DFT results

| formula | symmetry | method | result | experimental value |
|---|---|---|---|---|
| AcSiBO$_{5}$ | P3$_{1}$21 | r²SCAN | theoretical direct band gap 5.89 eV; theoretical band-gap energy (incl. SOC) 5.89 eV | - |
| GdYFe$_{2}$O$_{6}$ | Pmc2$_{1}$ | r2SCAN+U | theoretical direct band gap 2.69 eV | - |
| Tl$_{2}$(SeH)I | P2$_{1}$/m | HSE06 | theoretical direct band gap 2.12 eV; theoretical band-gap energy (incl. SOC) 1.88 eV; theoretical SOC-corrected minimum direct gap 1.88 eV | - |
| claudetite II (As$_{2}$O$_{3}$) | - | GW (G0W0@r2SCAN) | theoretical direct band gap 5.75 eV; QP renormalization factor Z$_{VBM}$ 0.79; quasiparticle residue at the bottom of the conduction band 0.82; theoretical band-gap energy (incl. SOC) 5.49 eV; theoretical SOC-corrected minimum direct gap 5.74 eV | band gap = 4.0 eV (monoclinic) |